With B3LYP-D4/C-PCM, we obtain for the fourth transition state in the aqueous cleavage of the Si-N bond of SiF3-NHSiH3 (a cluster model of silicon nitride) by NH2OH (by its O) (3 further explicit waters, etchant at 1 mol/L, associative path; at this point: H transfer) a Si-N distance (bond to the leaving group) of 1.861 Å and a magnitude of the imaginary frequency of 1032 cm-1.
Calculations on a complex of a substitutional O impurity at the P site and a P antisite on the In site (O_P–P_In) in zinc blende indium monophosphide (minimum-energy configuration at every charge state) with DFT-HSE06 yield a relaxation volume (charge +1, Fermi level at the valence band top) of -26.4 Å³, a relaxation volume (charge +1, Fermi level at the conduction band bottom) of -12.2 Å³, a slope of the formation energy with tensile biaxial strain in the (001) plane (charge +1, Fermi level at the valence band top) of 106 meV/%, a slope of the formation energy with tensile strain under uniaxial stress along [110] (charge +1, Fermi level at the valence band top, minimum over orientations) of -17 meV/% and a slope of the formation energy with tensile strain under uniaxial stress along [110] (charge +1, Fermi level at the valence band top, maximum over orientations) of 122 meV/%.
With DLPNO-CCSD(T)/CBS//B3LYP-D4 plus ωB97M-V/SMD solvation with no outer waters and a literature proton hydration energy, we obtain for [MoO₂(C₆H₅O₂)(OH)(H₂O)] = [MoO₂(C₆H₄O₂)(OH)(H₂O)]⁻ + H⁺ in aqueous solution (ligand, in any protonation state: catecholate) (remark: the same calculation in ωB97M-V/SMD missed its lab check; the method's mean absolute error on like measurements is 4.4 log units) a pKa at 25 °C of 0.7.
With ωB97X-D3(BJ), we obtain for gaseous MoO(OC6H5)F3 a dipole moment of 4.13 D.